Calculated properties

Ba₈Bi₈AuCl₃₉ [P2, #3] was studied in HSEsol, where its theoretical band gap including spin-orbit coupling equals 1.45 eV, its calculated density equals 3.65 g/cm3 and its formation energy ΔEcp relative to the most competing phases equals 107 meV atom⁻¹.
Within HSE06, TlInTeO₆ [P321, #150] is found to have a theoretical Eg (direct) of 2.14 eV, a theoretical band gap including spin-orbit coupling of 2.13 eV, a calculated density of 7.84 g/cm3 and a formation energy ΔEcp relative to the most competing phases of 15 meV atom⁻¹.
Within r²SCAN+rVV10, ordered HfTe₀.₅Se₁.₅ [P3̄m1, #164] is found to have a magnetic moment of 0.0 μB/atom.
RbTaW₂Se₆ [P6̄2m, #189] was studied in r²SCAN+rVV10, where its calculated density equals 7.07 g/cm3, its formation energy ΔEcp relative to the most competing phases equals -11 meV atom⁻¹ and its energy of cohesion equals 5.09 eV atom⁻¹.
Within r²SCAN, BePtBr6 [Cm] is found to have a calculated density of 4.57 g/cm3, a formation energy ΔEcp relative to the most competing phases of 78 meV atom⁻¹ and an energy of cohesion of 2.75 eV atom⁻¹.
Within r²SCAN, KBaScMoO6 [P42/mmc] is found to have a magnetic moment of 0.0 μB/atom.
Within the study of a defect (r²SCAN+rVV10, against HSE06's band edges), zinc incorporated on the aluminum sublattice (Zn_Al) in Al₂Te₂Se [Cmc2₁, #36] is found to have a formation energy of the defect with the Fermi level at mid-gap, under growth conditions that favour it of -0.03 eV.
La₁₀Si₈O₃ [P6/mmm, #191] was studied in r²SCAN, where its bulk modulus B equals 84 GPa.
Within r²SCAN, Ti₂W₃SbAs₉ [C2/m, #12] is found to have a calculated density of 9.03 g/cm3, a formation energy ΔEcp relative to the most competing phases of 48 meV atom⁻¹, an energy of cohesion of 4.41 eV atom⁻¹ and a N(EF) of 0.18 per eV per atom.
Sc3Ti13C14 [Pm-3m] was studied in r²SCAN, where its magnetic moment equals 0.0 μB/atom.
Within r²SCAN+D4, the (001) surface of W₄SbAs₂Se₈ [P1̄, #2] is found to have an ionization potential of 4.9 eV.
Within r²SCAN, Tb₂Pd₂Sn [P4/mbm, #127] (remark: 4f moments left out) is found to have a magnetic moment of 0.0 μB/atom.